DFT results

crystal	system	theory	remark	result
Si3N4 (amorphous, with F and NH, rearranged)	one impact of a neutral 25 eV Br atom, θ = 0°, impact point 0.1 Å from the uppermost Si atom, impact parameter 0.69 Å to an F at +0.6 Å and 0.10 Å to an Si at −0.8 Å relative to the top, Ts = 0 K	r²SCAN molecular dynamics	one trajectory, not a mean; a learned potential made the glass	greatest recoil energy of any of the slab's F atoms 8.93 eV; greatest recoil energy of any of the slab's H atoms 0.66 eV
otherwise clean GaN(10-10)	reaction H2O(g) + CH3* → OH* + CH4(g) (exchange with a surface group; the molecule's H atom bonds to the surface group's C atom, and the rest of the molecule stays on the surface) at a surface Ga atom, a neighbouring N bears H, 1.32 nm² cell	HSE06-D3(BJ)//r²SCAN+rVV10	not checked against measurements	reaction energy (from the separated reactants to the separated products) -0.74 eV